## CeCo2P2 (cerium cobalt phosphide) (I4/mmm, No. 139)
DFT (r2SCAN) results
volume: 14.3 Å³/atom

## Cs2TlBiSb2 (cesium thallium bismuth antimonide) (Cmcm, No. 63)
r2SCAN+rVV10 results
volume: 37.6 Å³/atom

## Al3O4F (Cc, No. 9)
r2SCAN+rVV10 results
volume: 8.9 Å³/atom

## Li2Zn(CO3)2 (R-3, No. 148)
r2SCAN+rVV10 results
volume: 8.9 Å³/atom